DFT results

We ran r²SCAN on α-NbO₂ (I4₁/a, no. 88) and found that its volumetric mass density is 5.88 g/cm3, its formation energy ΔE_cp relative to the most competing phases is -20 meV per atom and its energy of cohesion is 6.83 eV/atom. When NbO2 (I41/a) is measured, the density is 5.9 g/cm³ (X-ray) and the cohesive energy is 6.9272 eV per atom (tetragonal, 0 K).